Calculated properties

MACE-MPA-0 (machine-learned potential) gives LiBSe2 (I-42d, No. 122) a c44 of 36.27 GPa, a polycrystalline Poisson's ratio ν (Hill average) of 0.301, a polycrystalline longitudinal elastic wave velocity vl of 4.767 km s⁻¹, a polycrystalline transverse sound velocity of 2.545 km s⁻¹ and a Debye temperature ΘD from the average sound velocity of 322.3 K.

MACE-MPA-0 (machine-learned potential) predicts that Nb2Mn3Ge (R-3m) has a c44 of 55.44 GPa, a polycrystalline Poisson's ratio ν (Hill average) of 0.331, a polycrystalline longitudinal elastic wave velocity vl of 5.479 km s⁻¹, a polycrystalline transverse sound velocity of 2.752 km s⁻¹ and a Debye temperature ΘD from the average sound velocity of 384.0 K.

PET-MAD-S 1.6 (machine-learned potential) predicts that SnZnSSe (R-3m, No. 166) has a c44 of 27.37 GPa, a polycrystalline Poisson's ratio ν (Hill average) of 0.349, a polycrystalline longitudinal elastic wave velocity vl of 4.170 km s⁻¹, a polycrystalline transverse sound velocity of 2.006 km s⁻¹ and a Debye temperature ΘD from the average sound velocity of 242.2 K.

PET-OMat-S (machine-learned potential) gives Hg2Mg3S4Se (R3m) a c44 of 16.28 GPa, a polycrystalline Poisson's ratio ν (Hill average) of 0.346, a polycrystalline longitudinal elastic wave velocity vl of 4.059 km s⁻¹, a polycrystalline transverse sound velocity of 1.968 km s⁻¹ and a Debye temperature ΘD from the average sound velocity of 224.2 K.

PET-OMAD-S (machine-learned potential) gives CaCu2Au3 (P6/mmm) a c44 of 43.44 GPa, a polycrystalline Poisson's ratio ν (Hill average) of 0.332, a polycrystalline longitudinal elastic wave velocity vl of 3.822 km s⁻¹, a polycrystalline transverse sound velocity of 1.916 km s⁻¹ and a Debye temperature ΘD from the average sound velocity of 244.2 K.

PET-OMat-S+D3(BJ) (machine-learned potential) gives Hg4SSeTe2 (I-42m) a c44 of 7.22 GPa, a polycrystalline Poisson's ratio ν (Hill average) of 0.409, a polycrystalline longitudinal elastic wave velocity vl of 2.683 km s⁻¹, a polycrystalline transverse sound velocity of 1.053 km s⁻¹ and a Debye temperature ΘD from the average sound velocity of 112.7 K.

PET-MAD-S 1.6 (machine-learned potential) gives SnGa2ZnAs4 (I-42m, No. 121) a c44 of 47.83 GPa, a polycrystalline Poisson's ratio ν (Hill average) of 0.246, a polycrystalline longitudinal elastic wave velocity vl of 4.502 km s⁻¹, a polycrystalline transverse sound velocity of 2.612 km s⁻¹ and a Debye temperature ΘD from the average sound velocity of 298.9 K.

PET-OMAD-S (machine-learned potential) predicts that SrIrCuZn (R3m) has a c44 of 14.36 GPa, a polycrystalline Poisson's ratio ν (Hill average) of 0.313, a polycrystalline longitudinal elastic wave velocity vl of 3.643 km s⁻¹, a polycrystalline transverse sound velocity of 1.901 km s⁻¹ and a Debye temperature ΘD from the average sound velocity of 230.7 K.

SevenNet-0 (machine-learned potential) gives AlCa2O4 (I4/mmm, No. 139) a c44 of 47.71 GPa, a polycrystalline Poisson's ratio ν (Hill average) of 0.337, a polycrystalline longitudinal elastic wave velocity vl of 7.611 km s⁻¹, a polycrystalline transverse sound velocity of 3.773 km s⁻¹ and a Debye temperature ΘD from the average sound velocity of 553.0 K.

PET-OMat-S (machine-learned potential) predicts that MoNbTiGe (P4mm, No. 99) has a c44 of 61.16 GPa, a polycrystalline Poisson's ratio ν (Hill average) of 0.328, a polycrystalline longitudinal elastic wave velocity vl of 5.607 km s⁻¹, a polycrystalline transverse sound velocity of 2.838 km s⁻¹ and a Debye temperature ΘD from the average sound velocity of 373.6 K.

GFN1-xTB (tight binding) gives Mo3SSe5 (P3m1, No. 156) (remark: doubtful: it relaxed to a cell whose proportions differ from the given one's by over 8%) a c44 of 7.74 GPa and a polycrystalline Poisson's ratio ν (Hill average) of 0.294.

DFT-PBEsol gives Ag6TeO6 (R-3, No. 148) a c44 of 23.94 GPa, a polycrystalline Poisson's ratio ν (Hill average) of 0.386, a polycrystalline longitudinal elastic wave velocity vl of 3.395 km s⁻¹, a polycrystalline transverse sound velocity of 1.461 km s⁻¹ and a Debye temperature ΘD from the average sound velocity of 203.5 K.

PET-MAD-S 1.6 (machine-learned potential) gives Zn6HgCdSe8 (P3m1, No. 156) a c44 of 19.92 GPa, a polycrystalline Poisson's ratio ν (Hill average) of 0.314, a polycrystalline longitudinal elastic wave velocity vl of 3.927 km s⁻¹, a polycrystalline transverse sound velocity of 2.047 km s⁻¹ and a Debye temperature ΘD from the average sound velocity of 235.5 K.

DFT-PBEsol predicts that La2CSe (P6_3/mmc, No. 194) has a c44 of 47.01 GPa, a polycrystalline Poisson's ratio ν (Hill average) of 0.282, a polycrystalline longitudinal elastic wave velocity vl of 4.691 km s⁻¹, a polycrystalline transverse sound velocity of 2.583 km s⁻¹ and a Debye temperature ΘD from the average sound velocity of 296.8 K.

DFT-PBEsol gives AlIn2As2Sb (I-4m2, No. 119) a c44 of 33.38 GPa, a polycrystalline Poisson's ratio ν (Hill average) of 0.294, a HV (empirical estimate) of 3.942 GPa, a polycrystalline longitudinal elastic wave velocity vl of 4.157 km s⁻¹, a polycrystalline transverse sound velocity of 2.246 km s⁻¹ and a Debye temperature ΘD from the average sound velocity of 245.0 K.

MACE-MPA-0 (machine-learned potential) gives Sn2GePb7 (R3m) a c44 of 5.90 GPa, a polycrystalline Poisson's ratio ν (Hill average) of 0.392, a polycrystalline longitudinal elastic wave velocity vl of 2.241 km s⁻¹, a polycrystalline transverse sound velocity of 0.943 km s⁻¹ and a Debye temperature ΘD from the average sound velocity of 93.62 K.

MACE-MPA-0 (machine-learned potential) predicts that Lu4Sr2BaO9 (R3, No. 146) has a c44 of 46.25 GPa, a maximum zone-centre vibrational frequency of the computational cell of 670.2 cm⁻¹, a ΔE_mix vs. R3 Ba3Lu4O9 and R3 Sr3Lu4O9 of -12.09 meV atom⁻¹, a polycrystalline Poisson's ratio ν (Hill average) of 0.282, a polycrystalline longitudinal elastic wave velocity vl of 5.057 km s⁻¹ and a polycrystalline transverse sound velocity of 2.789 km s⁻¹.

PET-OMAD-S (machine-learned potential) predicts that Ga2In3As4Sb (R3m, No. 160) has a c44 of 0.86 GPa, a polycrystalline Poisson's ratio ν (Hill average) of 0.419, a HV (empirical estimate) of 1.340 GPa, a polycrystalline longitudinal elastic wave velocity vl of 3.393 km s⁻¹, a polycrystalline transverse sound velocity of 1.267 km s⁻¹ and a Debye temperature ΘD from the average sound velocity of 142.4 K.

SevenNet-l3i5 (machine-learned potential) gives PtTiSr (P4/nmm, No. 129) a c44 of 15.96 GPa, a polycrystalline Poisson's ratio ν (Hill average) of 0.434, a polycrystalline longitudinal elastic wave velocity vl of 2.954 km s⁻¹, a polycrystalline transverse sound velocity of 1.008 km s⁻¹ and a Debye temperature ΘD from the average sound velocity of 118.0 K.

DFT-PBEsol predicts that chalcopyrite CuBSe2 (I-42d, No. 122) has a c44 of 66.16 GPa, a maximum zone-centre vibrational frequency of the computational cell of 583.8 cm⁻¹, a polycrystalline Poisson's ratio ν (Hill average) of 0.279, a polycrystalline longitudinal elastic wave velocity vl of 5.428 km s⁻¹, a polycrystalline transverse sound velocity of 3.005 km s⁻¹ and a Debye temperature ΘD from the average sound velocity of 390.6 K.

PET-OMat-S (machine-learned potential) predicts that Ni2LaMgGe2 (P-3m1, No. 164) has a c44 of 48.35 GPa, a polycrystalline Poisson's ratio ν (Hill average) of 0.278, a polycrystalline longitudinal elastic wave velocity vl of 4.850 km s⁻¹, a polycrystalline transverse sound velocity of 2.688 km s⁻¹ and a Debye temperature ΘD from the average sound velocity of 341.0 K.

PET-OMAD-S (machine-learned potential) predicts that WSi (P4/nmm, No. 129) has a c44 of 192.9 GPa, a polycrystalline Poisson's ratio ν (Hill average) of 0.248, a polycrystalline longitudinal elastic wave velocity vl of 5.766 km s⁻¹, a polycrystalline transverse sound velocity of 3.337 km s⁻¹ and a Debye temperature ΘD from the average sound velocity of 458.6 K.

PET-OMAD-S (machine-learned potential) predicts that Ta3C2 (R-3c, No. 167) has a c44 of 170.2 GPa, a polycrystalline Poisson's ratio ν (Hill average) of 0.257, a polycrystalline longitudinal elastic wave velocity vl of 5.673 km s⁻¹, a polycrystalline transverse sound velocity of 3.243 km s⁻¹ and a Debye temperature ΘD from the average sound velocity of 461.2 K.

MACE-MPA-0 (machine-learned potential) gives ZrSeH2 (R3m) a c44 of 57.68 GPa, a polycrystalline Poisson's ratio ν (Hill average) of 0.192, a polycrystalline longitudinal elastic wave velocity vl of 5.455 km s⁻¹, a polycrystalline transverse sound velocity of 3.369 km s⁻¹ and a Debye temperature ΘD from the average sound velocity of 478.2 K.